First-principles data

RhSi [Pnma, No. 62], bound P–vacancy pair, with the vacancy on the Rh site,, 5 Rh and 3 Si around P, with one Si hop giving V_Si + Si_Rh | r2SCAN meta-GGA | Bader charge of P: -0.15 e | Bader volume of P: 13.5 Å³